La₂TiMoN₄ (P6̄m2) | DFT (PBEsol) | atomic volume 12.6 Å³/atom
ScRh (Pm3̄m), cell parameters taken from YRh | DFT (r2SCAN) (remark: doubtful) | ⟨vF⟩ 4.636 10⁵ m/s
Y₂Al₃BN₆ (Cm) | DFT (PBEsol) | mass density 4.202 g/cm³ | mean distance to the closest neighbouring atom 1.839 Å | unit-cell parameter a 11.95 Å | lattice parameter b 3.251 Å | c 7.340 Å | β (conventional cell) 101.5 degrees
PtPd₂NiSi₄ (Pm), +3% strain applied along the [010] axis | DFT (PBEsol) | mean density of states in a window of roughly ±0.2 eV centred on EF 0.252 states/eV per atom | uniaxial tensile stress (negative in compression) 3.339 GPa
TaNbCo4 (P-6m2) | DFT (PBE) (remark: doubtful: it includes the strain energy of another functional's geometry) | formation energy per atom -0.18 eV atom⁻¹
NbIrCo₂ (P4/mmm) | DFT (r2SCAN) | lowest optical phonon frequency at Γ (imaginary shown as negative) 151.8 cm^-1
pseudocubic cadmium indium selenide | DFT (PBEsol) (remark: without LO-TO splitting) | ω_max(Γ) 210 cm^-1
HfGeTiO6 (Imm2) | DFT (r2SCAN) | atomic volume 9.7 Å³/atom
AgZn₂GaO₄ (P2/m) | DFT (PBEsol) | electron band mass 0.42 mₑ
Ge₂Bi₂Te₅ (Cm), ε_biax = +3% in the (010) plane, all other strains zero | DFT (PBE) | mean distance to the closest neighbouring atom 2.873 Å | shortest center-to-vertex distance in the Bi coordination polyhedron 2.948 Å | distance from Bi to its farthest first-shell neighbor 3.574 Å
HfTi₇Si₇Ge (Pm), under 4.5 GPa | DFT (r2SCAN) | unit-cell parameter a 6.514 Å | lattice parameter b 3.632 Å | c 9.996 Å | mass density 5.496 g/cm³ | mean distance to the closest neighbouring atom 2.476 Å | shortest center-to-vertex distance in the Hf coordination polyhedron 2.614 Å
HfSnSe₄ (P2/m), under 4 GPa | PBE+D3(BJ) | mean density of states in a window of roughly ±0.2 eV centred on EF 0.200 states/eV per atom
AlB2-type hafnium diboride (P6/mmm), (0001) plane strained biaxially by +0.8% | DFT (LDA) | mean density of states in a window of roughly ±0.2 eV centred on EF 0.103 states/eV per atom | total energy per atom referenced to zero strain 2.398 meV/atom | mean biaxial stress (tension positive) 4.957 GPa
Ti₂ZrMoSi₄ (Pmm2) | DFT (LDA) | formation energy per atom -0.48 eV atom⁻¹
delta-molybdenum mononitride (P6₃mc), (0001) plane strained biaxially by +2.4% | DFT (LDA) | calculated electronic band gap 0.00 eV [lab value: unstrained MoN (hexagonal, ordered, P63mc): band gap = 0 eV (a metal, no gap)]
ordered Si₀.₅Ge₀.₅ (P6₃/mmc) | r2SCAN+rVV10 | mean density of states in a window of roughly ±0.2 eV centred on EF 0.337 states/eV per atom | ⟨vF⟩ 11.81 10⁵ m/s | energy relative to the Imm2 phase 430.2 meV/atom
Hf₂Ta (P3̄m1), under 1 GPa | PET-OMat-S (machine-learned potential) | atomic volume 20.8 Å³/atom
W₂MoTe₆, nanosheet | DFT (PBE) | calculated electronic band gap 1.18 eV
NbCu (R3̄m) | DFT (PBEsol) | mass density 8.728 g/cm³ | mean distance to the closest neighbouring atom 2.722 Å | unit-cell parameter a 2.722 Å | c 13.91 Å | average distance from the Nb site to its 12 nearest neighbors 2.762 Å
Mo₃C₂ (P6₃/mmc) | DFT (r2SCAN) | mass density 8.500 g/cm³ | mean distance to the closest neighbouring atom 2.103 Å | unit-cell parameter a 3.095 Å | c 14.69 Å | first-shell ⟨d⟩ at the Mo site 2.149 Å [lab value: a = 3, c = 14.55 Å (η (hexagonal), annealed at 2000 C, 40 at.% total C, X-ray diffraction)]
Na₂Ga (I4/mcm), cell parameters taken from Na₂Au | MACE-MPA-0 (machine-learned potential) (remark: without LO-TO splitting) | ω_max(Γ) 177 cm^-1
Li₂AgBr₃ (C2/m) | SevenNet-0+D3(BJ) (machine-learned potential) | bulk modulus K 33 GPa
Sr2PtSeO6 (I4/m) | DFT (PBEsol) (remark: doubtful: the gap is so narrow that the bands may be crossed or inverted) | calculated electronic band gap 0.11 eV
TiAl₂ (Cmmm), under +3.6% shear between [010] and [100] | DFT (r2SCAN) | mean density of states in a window of roughly ±0.2 eV centred on EF 0.394 states/eV per atom | total energy per atom referenced to zero strain 5.604 meV/atom | shearing stress 3.226 GPa